First-principles data

When one Cl2 molecule in amorphous GeS2 (at one cell's lowest site, centred 3.68 Å from the nearest atom of the undisturbed glass, closest contact Cl to S 2.65 Å) is calculated with PBE0-D3(BJ) on r²SCAN+rVV10 geometries (remark: not checked against measurements; a learned potential made the glass; for the intact gas, which may also react with the glass), the solution energy (from the free gas, negative if bound) is -0.61 eV.
We ran PBEsol on r²SCAN geometries on an extra Mo atom in amorphous La2Si2O7 (charge +1, Fermi level at mid-gap, mean over cells' lowest sites) (remark: not checked against measurements; a learned potential made the glass) and found that its solution energy (against bulk Mo) is 3.19 eV and its solution energy (against a free Mo atom) is -3.93 eV.
When Sb_C in Mo₂C (molybdenum hemicarbide) (space group #60) is calculated with DFT (r2SCAN) (remark: not checked against measurements), the solution energy (against bulk Sb and diamond) is 7.17 eV.
When Sᵢ in Co (cobalt metal) (space group #194) (ferromagnetic host, most favorable position, sulfur adjacent to 7 cobalt atoms, supplied by H₂S giving off H₂) is calculated with r²SCAN on rescaled RPBE geometries (remark: not checked against measurements; this functional tends to overestimate metals' moments), the solution energy (without zero-point energy) is 2.95 eV and the solution energy (with zero-point energy from RPBE) is 2.89 eV.